Calculated properties

formula & symmetry & system & method & remark & result \\
\hline
monoclinic hafnia & - & native O interstitial neighboring Hf-site Si, charge +1, spin 1/2, about C1 symmetry, nucleus: O with 1 O at 1.32 Å, 1 Si at 1.83 Å and 1 Hf at 2.68 Å, part of the defect and with the most spin & DD-PBE0 on HSE06 geometries & - & isotropic ¹⁷O HFCC -44.2 MHz; axial component of the ¹⁷O hyperfine tensor, (A∥ − A$_{iso}$)/2 -94.9 MHz; spin density integrated over the atom's Voronoi cell 0.516 electrons \\
cubic indium(III) oxide & - & interstitial H atom neighboring an interstitial F atom, charge +1, spin 1/2, about C1 symmetry, nucleus: O with 4 In at 2.22 to 2.27 Å and 1 O at 2.45 Å, with the most spin & PBEsol on HSE06 geometries & the defect's images may have set the spin's place & isotropic ¹⁷O HFCC -14.9 MHz; axial component of the ¹⁷O hyperfine tensor, (A∥ − A$_{iso}$)/2 -49.0 MHz; oxygen-17 quadrupole coupling constant (QCC) -5.52 MHz; spin density integrated over the atom's Voronoi cell 0.315 electrons \\
monoclinic gallium(III) oxide & - & Ga-site Mg, charge +1, spin 1, on the Ga site with 6 O at a mean 2.00 Å, about C1 symmetry, nucleus: O with 3 Ga at 1.90 to 2.05 Å, 4.64 Å from the atom with the most spin & DD-PBE0 on HSE06 geometries & - & isotropic ¹⁷O HFCC -35.9 MHz; axial component of the ¹⁷O hyperfine tensor, (A∥ − A$_{iso}$)/2 -32.1 MHz; oxygen-17 quadrupole coupling constant (QCC) -2.64 MHz; spin density integrated over the atom's Voronoi cell 0.390 electrons \\
monoclinic HfZrO$_4$ (HZO) & Pc, #7 & native O interstitial, polar orthorhombic phase, Hf and Zr in alternate (001) planes, charge -1, spin 1/2, about C1 symmetry, nucleus: O with 2 Hf at 2.02 to 2.10 Å and 1 Zr at 2.24 Å, 3.92 Å from the atom with the most spin & r2SCAN on HSE06 geometries & this charge is never the stable one; in a test radical the isotropic part was over 25% off the all-electron value & isotropic ¹⁷O HFCC -3.33 MHz; axial component of the ¹⁷O hyperfine tensor, (A∥ − A$_{iso}$)/2 -3.92 MHz \\
alpha-quartz silica & P3$_2$21, #154 & native O interstitial, charge -1, spin 1/2, about C1 symmetry, nucleus: O with 2 Si at 1.59 to 1.62 Å, 4.45 Å from the atom with the most spin & PBEsol on HSE06 geometries & - & isotropic ¹⁷O HFCC -9.66 MHz; axial component of the ¹⁷O hyperfine tensor, (A∥ − A$_{iso}$)/2 -3.07 MHz; oxygen-17 quadrupole coupling constant (QCC) -5.57 MHz; spin density integrated over the atom's Voronoi cell 0.019 electrons \\
InGaZnO4 & P2/m & S on O's site, Ga and Zn ordered in rows, charge +3, spin 1/2, on the O site with 3 In and 1 Zn at a mean 2.12 Å, about C1 symmetry, nucleus: O with 2 Zn at 1.85 to 1.97 Å and 1 Ga at 1.86 Å, 3.37 Å from the atom with the most spin & PBEsol on HSE06 geometries & this charge is never the stable one & isotropic ¹⁷O HFCC -9.86 MHz; axial component of the ¹⁷O hyperfine tensor, (A∥ − A$_{iso}$)/2 -7.57 MHz; oxygen-17 quadrupole coupling constant (QCC) 4.19 MHz; spin density integrated over the atom's Voronoi cell 0.047 electrons \\
alpha-aluminum oxide & R-3c, #167 & O-site P, charge 0, spin 1/2, about C2 symmetry, nucleus: O with 4 Al at 1.85 to 1.95 Å, 2.95 Å from the atom with the most spin, mean of 2 alike & hybrid DFT (HSE06) & - & isotropic ¹⁷O HFCC -7.78 MHz; axial component of the ¹⁷O hyperfine tensor, (A∥ − A$_{iso}$)/2 -2.35 MHz; oxygen-17 quadrupole coupling constant (QCC) -2.47 MHz; η$_Q$ 0.87; spin density integrated over the atom's Voronoi cell 0.015 electrons; integrated s spin density inside the atomic PAW sphere 0.001 electrons \\
monoclinic zirconium dioxide & P2$_1$/c, #14 & Zr-site Ge, charge +1, spin 1/2, about C1 symmetry, nucleus: O with 3 Zr at 2.06 to 2.15 Å, 2.62 Å from the atom with the most spin & hybrid DFT (HSE06) & - & isotropic ¹⁷O HFCC -11.0 MHz; axial component of the ¹⁷O hyperfine tensor, (A∥ − A$_{iso}$)/2 -12.3 MHz; oxygen-17 quadrupole coupling constant (QCC) -0.69 MHz; η$_Q$ 0.88; spin density integrated over the atom's Voronoi cell 0.071 electrons; integrated s spin density inside the atomic PAW sphere 0.002 electrons \\
tetragonal HfSiO$_4$ (hafnium silicate) & I4$_1$/amd, #141 & oxygen–hafnium divacancy, charge -3, spin 1/2, about Cs symmetry, nucleus: O with 1 Si at 1.63 Å and 2 Hf at 2.19 to 2.28 Å, 1.63 Å from the atom with the most spin & DD-PBE0 on HSE06 geometries & - & isotropic ¹⁷O HFCC -79.8 MHz; axial component of the ¹⁷O hyperfine tensor, (A∥ − A$_{iso}$)/2 -14.9 MHz; spin density integrated over the atom's Voronoi cell 0.095 electrons \\
orthorhombic Si$_2$N$_2$O (disilicon dinitride oxide) & Cmc2$_1$, #36 & O vacancy neighboring N-site C, charge +2, spin 1/2, about C1 symmetry, nucleus: O with 2 Si at 1.62 Å, 2.81 Å from the atom with the most spin & PBEsol on HSE06 geometries & - & isotropic ¹⁷O HFCC -3.73 MHz; axial component of the ¹⁷O hyperfine tensor, (A∥ − A$_{iso}$)/2 -4.18 MHz; oxygen-17 quadrupole coupling constant (QCC) -4.82 MHz; spin density integrated over the atom's Voronoi cell 0.026 electrons \\
A-lanthana & - & La vacancy, charge -2, spin 1/2, about Cs symmetry, nucleus: O with 1 O at 2.41 Å and 6 La at 2.73 to 2.87 Å, with the most spin & PBEsol on HSE06 geometries & this charge is never the stable one; the state is in doubt & isotropic ¹⁷O HFCC -32.5 MHz; axial component of the ¹⁷O hyperfine tensor, (A∥ − A$_{iso}$)/2 -76.0 MHz; oxygen-17 quadrupole coupling constant (QCC) -8.36 MHz; spin density integrated over the atom's Voronoi cell 0.523 electrons \\
quartz-type germania & - & Ge-site B, charge +1, spin 1, about C1 symmetry, nucleus: O with 1 B at 1.56 Å and 1 Ge at 1.90 Å, with the most spin & DD-PBE0 on HSE06 geometries & a lower, rearranged state exists & isotropic ¹⁷O HFCC -32.0 MHz; axial component of the ¹⁷O hyperfine tensor, (A∥ − A$_{iso}$)/2 -67.2 MHz; spin density integrated over the atom's Voronoi cell 0.911 electrons \\